We ran LDA against the same mixture relaxed again on V<sub>5</sub>Al<sub>2</sub>C<sub>3</sub> (vanadium aluminum carbide) in R-3m (compare: mixture) and found that its LDA decomposition energy (compound minus competing-phase mixture) is 1 meV atom⁻¹.
We ran LDA against the same mixture relaxed again on wurtz-stannite MgCu<sub>2</sub>SiSe<sub>4</sub> (compare: mixture) and found that its LDA decomposition energy (compound minus competing-phase mixture) is 22 meV atom⁻¹.
When the Ca-Rh-Ga compound Ca<sub>3</sub>Rh<sub>4</sub>Ga<sub>4</sub> in I-43m (compare: mixture) is calculated with LDA against the same mixture relaxed again, the LDA decomposition energy (compound minus competing-phase mixture) is 35 meV atom⁻¹.
When the La-Cu-In compound LaCu<sub>2</sub>In in Fm-3m (compare: mixture) is calculated with LDA against the same mixture relaxed again, the LDA decomposition energy (compound minus competing-phase mixture) is 64 meV atom⁻¹.
We ran LDA against the same mixture relaxed again on Zr<sub>3</sub>GeO<sub>8</sub> in I-42m (compare: mixture) and found that its LDA decomposition energy (compound minus competing-phase mixture) is 0.0 meV atom⁻¹.
When YCoAl2 in Cmcm (compare: mixture) is calculated with LDA against the same mixture relaxed again, the LDA decomposition energy (compound minus competing-phase mixture) is -17 meV atom⁻¹.